Computed values

| Formula | Space group | Case | Theory | Remark | Result |
|---|---|---|---|---|---|
| Rb₄MnBr₆ | R3̄c | - | r2SCAN+rVV10 | - | max. atomic spin moment ms 4.640 Bohr magnetons |
| TaNbMo2 | P4/mmm | (110) surface, 6.8 Å film | r2SCAN+SOC | - | DOS within ~0.2 eV of EF 1.058 states/eV per atom |
| PdPt₃Cu₄ | Im3̄m | - | N12 | doubtful: the average over energy may be far from the value at the Fermi level itself, and can even change the other way | DOS within ~0.4 eV of EF 1.135 states/eV per atom |
| Rb₂PdH₄ | P4₂/mnm | gold-for-palladium substitution, sublattice concentration 1/8 | HSEsol | doubtful: the cell isn't fully relaxed | calculated largest energy gap near the Fermi level 3.552 eV; calculated electronic gap between occupied and empty levels 0.514 eV; total spin magnetic moment of the cell 1 Bohr magnetons; max. atomic spin moment ms 0.079 Bohr magnetons |
| InGa₃Te₃S | P3m1 | neutral vacancy on the tellurium sublattice (site 2 of 3), supercell size: 32 atoms | HSE06+D3(BJ) | - | calculated largest energy gap near the Fermi level 0.653 eV; calculated electronic gap between occupied and empty levels 0.653 eV |
| (110) Mg₂AuAg surface | Fm3̄m | 4.6 Å thick | EAM (force field) | - | surface energy 0.51 J/m^2 |
| (100) Cs₂TlVSe₄ surface | I4̄2m | 8.4 Å thick | vdW-DF2 | - | calculated Eg 1.50 eV |
| CaMgAl | P6̄2m | indium-for-aluminum substitution (next to 6 Ca and 3 Mg), sublattice concentration 1/9 | TM | doubtful: it includes the strain energy of another functional's geometry | substitution energy -0.60 eV |